F on O's site in amorphous InGaZnO4 (at an O site originally bonded to Ga at 1.82 Å, In at 2.10 Å, In at 2.11 Å) was studied in DD-PBE0 (remark: a learned potential made the glass; not checked against measurements; one site in one model), where its Fermi level, counted upwards from the conduction band minimum, at which the ion takes two electrons and parts into a neutral O vacancy and a distant ion (charge +1) equals 0.19 eV.
ferroelectric t-PbZr<sub>0.5</sub>Ti<sub>0.5</sub>O<sub>3</sub>(001) (P4mm) between (001)-oriented chromium plates with no voltage across them (17 cation planes thick, ending in PbO, ordered alloy, bcc Cr strained to fit the film, abrupt single-domain model) was studied in r2SCAN+rVV10 (remark: not checked against measurements; a band edge is near the Fermi level in r2SCAN+rVV10, so carriers may spill into the film), where its out-of-plane polarisation at the film centre normalised to the bulk value equals 102 %.
Within HSE06, Be on a lattice site neighboring N on a lattice site in cubic diamond (carbon) (charge +1, spin 1, about C3v symmetry, nucleus: C with 4 C at 1.54 to 1.55 Å, 2.43 Å from the atom with the most spin, mean of 6 alike) is found to have a ¹³C hyperfine tensor eigenvalue with the smallest absolute value of 3.89 MHz, a ¹³C hyperfine tensor eigenvalue with the second-largest absolute value of 4.18 MHz, a largest-magnitude principal value of the ¹³C hyperfine tensor of 11.6 MHz and a core-polarization contribution to the ¹³C isotropic hyperfine coupling constant of -2.65 MHz.
A Zn atom (bonded to 4 O; 3.78 Å from the defect) at an O vacancy (charge +2; the missing O was bonded to 1 Ga and 3 Zn; nearest metals Zn at 1.8 Å, Zn at 2.1 Å, Zn at 2.3 Å, Ga at 2.5 Å and Zn at 3.2 Å) in Ga-Zn-O in the amorphous phase (Ga:Zn at. ratio 1:5) was studied in LAK on r2SCAN geometries (remark: such values missed their lab check; a learned potential made the glass), where its C_Q (e²qQ/h) of ⁶⁷Zn equals 10.4 MHz.
Within PBEsol (partly with r2SCAN force constants) + T-matrix, substitutional Be on the Mg site in magnesium oxide (MgO) (neutral charge state, relaxed off-site Be configuration) (remark: not checked against measurements) is found to have a lowest resonance frequency in phonon scattering from the phase shifts, including broad resonances of 6.5 THz.
An O atom (bonded to 4 Zn; 3.04 Å from the defect) at an O vacancy (charge 0; the missing O was bonded to 4 Zn; nearest metals Zn at 1.6 Å, Zn at 1.8 Å, Zn at 1.8 Å, Zn at 2.2 Å and Zn at 2.7 Å) in In-Zn-O in the amorphous phase (In:Zn at. ratio 1:5) was studied in r2SCAN (remark: not checked against measurements; a learned potential made the glass; it may ionize in a larger cell; with the core hole its sign may differ), where its O 1s binding energy shift in the initial-state approximation, relative to the O mean in the pristine film equals 0.08 eV and its O 1s BE shift (initial state only, same atom, defective minus pristine) equals 0.09 eV.
gaseous Ti(MeCp)H3 (name: trihydrido(methylcyclopentadienyl)titanium) was studied in CCSD(T)//ωB97X-D3(BJ) (remark: not checked against measurements), where its VIE equals 9.47 eV, its adiabatic ionization energy (AIE) including structural rearrangement of the cation equals 7.89 eV, its vertical electron affinity (VEA) equals 0.62 eV, its adiabatic electron affinity (AEA) equals 1.02 eV and its vertical electron detachment energy of the anion equals 1.29 eV.
Within ωB97M-V/C-PCM//B3LYP-D4 with no outer waters and a literature proton hydration energy, the loss of H⁺ and H<sub>2</sub>O from [Sn(C<sub>2</sub>H<sub>7</sub>O<sub>7</sub>P<sub>2</sub>)(H<sub>2</sub>O)<sub>4</sub>]⁺ to give [Sn(C<sub>2</sub>H<sub>6</sub>O<sub>7</sub>P<sub>2</sub>)(H<sub>2</sub>O)<sub>3</sub>] in water (ligand, in any protonation state: 1-hydroxyethane-1,1-diphosphonate) (remark: the same calculation in ωB97M-V/SMD missed its lab check) is found to have a pKa (25 °C) of -7.6.
antipolar orthorhombic (Pbca) HfO<sub>2</sub> doped with 6.25 cat.% Y, charge-compensated by oxygen vacancies on 1.56% of the O sites (ε<sub>xx</sub> = ε<sub>yy</sub> = +1% referred to the polar phase's (001) plane, this phase's own lowest-energy orientation, one SQS realization, Hf<sub>30</sub>Y<sub>2</sub>O<sub>63</sub>) was studied in r2SCAN+rVV10, where its effective coordination number of yttrium equals 6.9, its d<sub>mean</sub>(Y), bond length equals 2.291 Å, its effective coordination number of hafnium equals 6.7, its d<sub>mean</sub>(Hf), bond length equals 2.133 Å, its effective coordination number of oxygen equals 3.4 and its d<sub>mean</sub>(O), bond length equals 2.138 Å.
Within RPBE//rev-vdW-DF2, the reaction Al(CH3CH(CH2)CH3)(dmap)* → Al(dmap)* + CH3CH(CH2)CH3* on Al/Cu-terminated η2-CuAl(001) (axes b < c < a) (dmap: 1-dimethylamino-2-propoxide) (remark: this method puts whole depositions too far uphill) is found to have an energy change of the surface reaction, each species adsorbed on its own of -0.21 eV.
substitutional Zn on the Ta site in amorphous Ta<sub>40</sub>W<sub>35</sub>Si<sub>25</sub> (site average) was studied in PBEsol on r2SCAN geometries (remark: not checked against measurements; a learned potential made the glass; only 1 site gave a value; sites were chosen for an easy hop of the host's atom), where its solute–vacancy binding energy for an adjacent Ta vacancy (positive = attraction) equals 0.13 eV, its vacancy exchange barrier with a neighboring Ta vacancy equals 0.11 eV and its ΔE<sub>a</sub> vs Ta self-diffusion, vacancy hop (barrier difference − binding) equals -0.43 eV.
Within ωB97M-V//ωB97X-D3(BJ), non-attaching electron-impact ion-pair formation Co(CO)2(NO)(thf) → Co(CO)2(NO)⁻ + THF⁺ in the gas phase (thf: tetrahydrofuran) (remark: not checked against measurements; spin-contaminated) is found to have a thermochemical threshold at 0 K of 8.42 eV.
Substitutional N on the O site in bixbyite indium oxide (in the q = -1 charge state) was studied in r2SCAN, where its off-center displacement of N equals 0.02 Å.
A Ga atom (bonded to 4 O at 1.81 to 1.86 Å) in Ga-Zn-O in the amorphous phase (Ga:Zn at. ratio 5:1) (sample 7, generated by quenching, no defect introduced) was studied in LAK on r2SCAN geometries (remark: such values missed their lab check; a learned potential made the glass), where its ⁷¹Ga quadrupolar coupling constant C_Q equals 8.9 MHz.
Within HSE06, interstitial H near the interface of Al2O3 on Al0.25Ga0.75N(0001) (5.1 Å into the amorphous Al2O3 from interface 1, the Ga face, (0001), of Al0.25Ga0.75N against Al2O3, bonded to 1 O at charge +1, bonded to 2 Al at charge -1) (remark: one site in one model; its depth differs with its charge) is found to have a M<sub>tot</sub> (spin) for charge state -1 of 0.00 μB, a closest-neighbor bond length of the H atom, to Al, charge state -1 of 1.710 Å and an intrinsic atomic orbital charge, H atom, q = -1 of -0.29 e.
pentamolybdenum trisilicide (Mo<sub>5</sub>Si<sub>3</sub>) in I4/mcm (structure type W<sub>5</sub>Si<sub>3</sub>, tensile axis ∥ [100], other σ<sub>ij</sub> = 0) was studied in r2SCAN, where its separation of the molybdenum–silicon neighbours most extended by the load at 0% applied tensile strain equals 2.590 Å, its separation of the molybdenum–silicon neighbours most extended by the load at 1% applied tensile strain equals 2.606 Å, its separation of the molybdenum–silicon neighbours most extended by the load at 2.5% applied tensile strain equals 2.631 Å, its separation of the molybdenum–silicon neighbours most extended by the load at 5% applied tensile strain equals 2.676 Å, its separation of the molybdenum–silicon neighbours most extended by the load at 7.5% applied tensile strain equals 2.728 Å and its separation of the molybdenum–silicon neighbours most extended by the load at 10% applied tensile strain equals 2.786 Å.